DFT results

crystal	symmetry	method	calculated band gap [eV]
Zn2SeS	P-4m2	DD-RSH-CAM with spin-orbit coupling	3.20
TaLuBa2O6	#225	r²SCAN+U	3.97
Sn7Ti3O20	#65	r²SCANh	3.38
Mg2TeS	I-42d	HSE06 hybrid DFT	3.40
AlCuTeSe	#9	DD-r²SCANH with spin-orbit coupling	2.30
NiCa2TeO6	#14	r²SCAN+U	3.28
Ag2HgSiSe2S2	C2	HSE06 hybrid DFT	1.63
CuSr2F6	#64	r²SCAN+U	3.71
Al2CaO4-II	-	HSE06 hybrid DFT	6.21
SnLa2S5	#55	r²SCAN+rVV10	0.18
Al5CuS8	#111	an optimally tuned hybrid with spin-orbit coupling	3.27
Ta2Te2S	#11	r2SCAN meta-GGA	0.00